Simulation summary

NH2/RuO2(110), clean surface, 0.85 intact molecules per nm² by r2SCAN+rVV10 (remark: the slab's magnetism is unchecked; the slab's magnetism is probably much exaggerated) -> shortest bond from adsorbate N to surface Ru 1.88 Å, largest change in N-H bond length on adsorption -0.012 Å